formula, symmetry, functional, shear modulus [GPa], tensile modulus [GPa]
FeMn₃Nb₁₂, Fm3̄, GGA-PBEsol, 58, 158
GaInMn₆Zr₂Hf₂, P2, r²SCAN, 79, 186